First-principles data

Compound  Symmetry  Case  Functional  Result  expt.
FePt4Co2Ni  P-4m2, #115  -  DFT (PBE)  density of states within about 0.4 eV of the Fermi energy 1.089 states/eV per atom; spin polarization ratio near the Fermi energy -44.28 %; highest spin magnetic moment among all atomic sites 2.927 μ_B; E_mix (ref. FePt4Ni3 and FePt4Co3, both P-4m2) -1.829 meV atom⁻¹  -
monoclinic Ga2S3 (010)  -  9.8 Å film  HSE06@PBE  computed minimum vertical band gap 2.831 eV  bulk Ga2S3 (Cc): band gap 2.8 eV